First-principles data

formula, space group, functional, result
CaNi2P2O8, C2/c, r2SCAN+U, log moment slope with log volume 0.02; hydrostatic bulk modulus 77.2 GPa
CuSiF6·4H2O, P2_1/c, r2SCAN+rVV10, gap slope with pressure -23.2 meV/GPa; calculated gap slope with log volume 0.72 eV; calculated least direct gap slope with log volume 0.79 eV; log moment slope with log volume 0.00; hydrostatic bulk modulus 30.9 GPa